Calculated properties

r2SCAN+rVV10 run on amorphous HfO2 with a surface F density of 6.7 nm⁻², butanethiol adsorbed, supercell area of 1.19 nm² (remark: includes a rearrangement of the surface; one patch of a glass that a learned potential made; the slab has a lower form) finished: minimum S(molecule)–Hf(surface) distance = 2.79 Å, q_Bader of the adsorbed molecule = 0.13 e